Compound	Symmetry	Case	Functional	Remark	Result
4H-SiC	P63mc	Ga on Si's site next to P on Si's site, in its lowest form at each charge	HSE06	not checked against measurements	relaxation volume (charge 0) 1.6 Å³; slope of the formation energy with tensile biaxial strain in the (001) plane (charge 0) -41 meV/%; slope of the formation energy with tensile strain under uniaxial stress along [100] (charge 0, minimum over orientations) -18 meV/%; slope of the formation energy with tensile strain under uniaxial stress along [100] (charge 0, maximum over orientations) -15 meV/%
zinc-blende gallium(III) arsenide	F-43m	substitutional palladium on the gallium site, in its lowest form at each charge	DD-r2SCAN	the spin is unsure	relaxation volume (charge 0) 0.4 Å³; slope of the formation energy with tensile biaxial strain in the (001) plane (charge 0) -2 meV/%; slope of the formation energy with tensile strain under uniaxial stress along [110] (charge 0) -1 meV/%
m-hafnium dioxide	-	substitutional tin on the hafnium site next to substitutional lutetium on the hafnium site, in its lowest form at each charge	HSE06	not checked against measurements	relaxation volume (charge 0) 7.5 Å³